Simulation summary

Crystal  System  Functional  Remark  Surface energy (mean of both faces, relative to the crystal and free H2O at 0 K) [J m⁻²]  E_rel w.r.t. monoclinic P21/c bulk and H₂O(g) at 0 K [meV per cation]  Energy of the uncleaved crystal above the bulk monoclinic phase (space group P21/c) [meV per cation]  Cumulative H₂O adsorption energy per cell on the initially bare film (negative if energetically favoured) [eV]
a free-standing (111) film of 10 cation layers cut from polar orthorhombic (Pca21) Hf0.5Zr0.5O2  polar axis c, Hf and Zr in alternate planes, with 4 H2O taken up on each face and 1 × (H⁺ taken off on the positive face and H⁺ added on the negative face) per 45 Å² cell  r2SCAN on r2SCAN+rVV10 geometries  not checked against measurements  -0.3  8.4  54.6  -10.672